Calculated properties

Q: What does transition-state theory with Eckart tunneling on r²SCAN-D4//ωB97X-D3(BJ) give for the gas-phase proton-transfer reaction Si(CH3)4 + HBr → SiBr(CH3)3 + CH4 (remark: the same calculation in ωB97M-V missed its lab check on rates)?
A: The common logarithm of the high-pressure limiting rate coefficient in cm³ molecule⁻¹ s⁻¹ at 100 °C is -30.6, the common logarithm of the high-pressure limiting rate coefficient in cm³ molecule⁻¹ s⁻¹ at 200 °C is -26.8, the common logarithm of the high-pressure limiting rate coefficient in cm³ molecule⁻¹ s⁻¹ at 300 °C is -24.3 and the common logarithm of the high-pressure limiting rate coefficient in cm³ molecule⁻¹ s⁻¹ at 400 °C is -22.6.